Calculated properties

Within PBEsol, rhombohedral Al₄NP₂As (#160) (at 6 gigapascals) is found to have a lowest ω_opt(Γ) (< 0 if imaginary) of 57.60 cm-1.